Al2AsP [I-42d]; r²SCAN with spin–orbit coupling; relaxation-time-normalized electrical conductivity of the undoped crystal parallel to the a axis at 900 K: 0.00017 ×10¹⁸ per Ω m s; intrinsic σ/τ along c at 900 K: 0.00016 ×10¹⁸ per Ω m s
Ca4SbPO [No. 107]; HSE06 with spin–orbit coupling; relaxation-time-normalized electrical conductivity of the undoped crystal at 900 K: 9.1e-05 ×10¹⁸ per Ω m s
Cd2BaLi2Ge2 [No. 166]; HSE06 with spin–orbit coupling; relaxation-time-normalized electrical conductivity of the undoped crystal parallel to the a axis at 300 K: 160 ×10¹⁸ per Ω m s; relaxation-time-normalized electrical conductivity of the undoped crystal parallel to the a axis at 600 K: 160 ×10¹⁸ per Ω m s; relaxation-time-normalized electrical conductivity of the undoped crystal parallel to the a axis at 900 K: 170 ×10¹⁸ per Ω m s; intrinsic σ/τ along c at 300 K: 85 ×10¹⁸ per Ω m s; intrinsic σ/τ along c at 600 K: 85 ×10¹⁸ per Ω m s; intrinsic σ/τ along c at 900 K: 87 ×10¹⁸ per Ω m s
HfSr2S4 [No. 55]; r²SCAN with spin–orbit coupling; relaxation-time-normalized electrical conductivity of the undoped crystal parallel to the a axis at 900 K: 3e-05 ×10¹⁸ per Ω m s; b-axis electrical conductivity per relaxation time σ/τ of the undoped material at 900 K: 4.5e-05 ×10¹⁸ per Ω m s; intrinsic σ/τ along c at 900 K: 0.00015 ×10¹⁸ per Ω m s
chalcopyrite BeSnAs2 [I-42d]; HSE06 with spin–orbit coupling; relaxation-time-normalized electrical conductivity of the undoped crystal at 600 K: 3.4e-05 ×10¹⁸ per Ω m s; relaxation-time-normalized electrical conductivity of the undoped crystal at 900 K: 0.0038 ×10¹⁸ per Ω m s
MoBi2O6 [No. 64]; r²SCAN with spin–orbit coupling (remark: The undoped crystal's own electrons and holes change the coefficient by 10 μV/K or more up to 10¹⁹ per cm³ at 600 K and up to 10²⁰ at 900 K, and the second set's often at heavier doping and lower temperature too. Those values, of which some even have their sign reversed, hang on the gap, and on giving electrons and holes the same relaxation time. r2SCAN usually makes a gap too narrow. HSE06 gives these bands a gap of 1.02 eV); relaxation-time-normalized electrical conductivity of the undoped crystal at 300 K: 0.00079 ×10¹⁸ per Ω m s; relaxation-time-normalized electrical conductivity of the undoped crystal at 600 K: 0.21 ×10¹⁸ per Ω m s; relaxation-time-normalized electrical conductivity of the undoped crystal at 900 K: 1.6 ×10¹⁸ per Ω m s
Li2PtH2 [Immm]; HSE06 with spin–orbit coupling; relaxation-time-normalized electrical conductivity of the undoped crystal parallel to the a axis at 300 K: 590 ×10¹⁸ per Ω m s; relaxation-time-normalized electrical conductivity of the undoped crystal parallel to the a axis at 600 K: 580 ×10¹⁸ per Ω m s; relaxation-time-normalized electrical conductivity of the undoped crystal parallel to the a axis at 900 K: 570 ×10¹⁸ per Ω m s; b-axis electrical conductivity per relaxation time σ/τ of the undoped material at 300 K: 500 ×10¹⁸ per Ω m s; b-axis electrical conductivity per relaxation time σ/τ of the undoped material at 600 K: 500 ×10¹⁸ per Ω m s; b-axis electrical conductivity per relaxation time σ/τ of the undoped material at 900 K: 510 ×10¹⁸ per Ω m s
Sr2Sb [I4/mmm]; r²SCAN with spin–orbit coupling (remark: The undoped crystal's own electrons and holes change the coefficient by 10 μV/K or more up to 10²⁰ per cm³ at 300 K, up to 10²¹ at 600 K and up to 10²¹ at 900 K, and the second set's often at heavier doping and lower temperature too. Those values, of which some even have their sign reversed, hang on the overlap, and on giving electrons and holes the same relaxation time. r2SCAN can close a real gap. HSE06 gives these bands no gap); relaxation-time-normalized electrical conductivity of the undoped crystal parallel to the a axis at 300 K: 33 ×10¹⁸ per Ω m s; relaxation-time-normalized electrical conductivity of the undoped crystal parallel to the a axis at 600 K: 41 ×10¹⁸ per Ω m s; relaxation-time-normalized electrical conductivity of the undoped crystal parallel to the a axis at 900 K: 46 ×10¹⁸ per Ω m s; intrinsic σ/τ along c at 300 K: 3.9 ×10¹⁸ per Ω m s; intrinsic σ/τ along c at 600 K: 4.0 ×10¹⁸ per Ω m s; intrinsic σ/τ along c at 900 K: 4.3 ×10¹⁸ per Ω m s
C6H3CsN2O6 [No. 2]; r²SCAN with spin–orbit coupling (remark: The holes are so heavy that they may hop rather than move in bands, which the calculation assumes); largest principal value of the undoped σ/τ tensor at 900 K: 0.00040 ×10¹⁸ per Ω m s; σ2/τ (undoped, 900 K): 0.00019 ×10¹⁸ per Ω m s; smallest eigenvalue of the σ/τ tensor at zero doping and 900 K: 9.7e-05 ×10¹⁸ per Ω m s
MoSeS [No. 164]; r²SCAN with spin–orbit coupling (remark: The undoped crystal's own electrons and holes change the coefficient by 10 μV/K or more up to 10¹⁹ per cm³ at 900 K, and the second set's often at heavier doping and lower temperature too. Those values hang on the gap, and on giving electrons and holes the same relaxation time. r2SCAN usually makes a gap too narrow. HSE06 gives these bands a gap of 1.29 eV); relaxation-time-normalized electrical conductivity of the undoped crystal parallel to the a axis at 600 K: 0.0029 ×10¹⁸ per Ω m s; relaxation-time-normalized electrical conductivity of the undoped crystal parallel to the a axis at 900 K: 0.084 ×10¹⁸ per Ω m s; intrinsic σ/τ along c at 600 K: 0.0013 ×10¹⁸ per Ω m s; intrinsic σ/τ along c at 900 K: 0.031 ×10¹⁸ per Ω m s
ZnCa2Sb2 [No. 36]; HSE06 with spin–orbit coupling; relaxation-time-normalized electrical conductivity of the undoped crystal at 300 K: 8.9e-05 ×10¹⁸ per Ω m s; relaxation-time-normalized electrical conductivity of the undoped crystal at 600 K: 0.027 ×10¹⁸ per Ω m s; relaxation-time-normalized electrical conductivity of the undoped crystal at 900 K: 0.24 ×10¹⁸ per Ω m s
PdSb2S4 [No. 14]; r²SCAN with spin–orbit coupling (remark: The undoped crystal's own electrons and holes change the coefficient by 10 μV/K or more up to 10¹⁹ per cm³ at 900 K, and the second set's often at heavier doping and lower temperature too. Those values hang on the gap, and on giving electrons and holes the same relaxation time. r2SCAN usually makes a gap too narrow. HSE06 gives these bands a gap of 1.40 eV); largest principal value of the undoped σ/τ tensor at 600 K: 0.0043 ×10¹⁸ per Ω m s; largest principal value of the undoped σ/τ tensor at 900 K: 0.10 ×10¹⁸ per Ω m s; σ2/τ (undoped, 600 K): 0.0039 ×10¹⁸ per Ω m s; σ2/τ (undoped, 900 K): 0.090 ×10¹⁸ per Ω m s; smallest eigenvalue of the σ/τ tensor at zero doping and 600 K: 0.0022 ×10¹⁸ per Ω m s; smallest eigenvalue of the σ/τ tensor at zero doping and 900 K: 0.055 ×10¹⁸ per Ω m s
PtCaGe2 [No. 71]; r²SCAN with spin–orbit coupling (remark: The undoped crystal's own electrons and holes change the coefficient by 10 μV/K or more up to 10²¹ per cm³ at 300 K, up to 10²¹ at 600 K and up to 10²¹ at 900 K, and the second set's often at heavier doping and lower temperature too. Those values, of which some even have their sign reversed, hang on the overlap, and on giving electrons and holes the same relaxation time. HSE06 gives these bands no gap); intrinsic σ/τ along c at 300 K: 200 ×10¹⁸ per Ω m s; intrinsic σ/τ along c at 600 K: 190 ×10¹⁸ per Ω m s; intrinsic σ/τ along c at 900 K: 190 ×10¹⁸ per Ω m s
HgGeTe [P3m1]; HSE06 with spin–orbit coupling; relaxation-time-normalized electrical conductivity of the undoped crystal at 300 K: 310 ×10¹⁸ per Ω m s; relaxation-time-normalized electrical conductivity of the undoped crystal at 600 K: 310 ×10¹⁸ per Ω m s; relaxation-time-normalized electrical conductivity of the undoped crystal at 900 K: 310 ×10¹⁸ per Ω m s
ordered Bi2Te2.5Se0.5 [No. 12]; r²SCAN with spin–orbit coupling (remark: The undoped crystal's own electrons and holes change the coefficient by 10 μV/K or more up to 10²¹ per cm³ at 300 K, up to 10²¹ at 600 K and up to 10²¹ at 900 K, and the second set's often at heavier doping and lower temperature too. Those values, of which some even have their sign reversed, hang on the overlap, and on giving electrons and holes the same relaxation time. r2SCAN can close a real gap. HSE06 gives these bands no gap); largest principal value of the undoped σ/τ tensor at 300 K: 48 ×10¹⁸ per Ω m s; largest principal value of the undoped σ/τ tensor at 600 K: 54 ×10¹⁸ per Ω m s; largest principal value of the undoped σ/τ tensor at 900 K: 62 ×10¹⁸ per Ω m s; σ2/τ (undoped, 300 K): 33 ×10¹⁸ per Ω m s; σ2/τ (undoped, 600 K): 42 ×10¹⁸ per Ω m s; σ2/τ (undoped, 900 K): 53 ×10¹⁸ per Ω m s
MgSrBaP2 [No. 36]; HSE06 with spin–orbit coupling; relaxation-time-normalized electrical conductivity of the undoped crystal at 900 K: 0.00025 ×10¹⁸ per Ω m s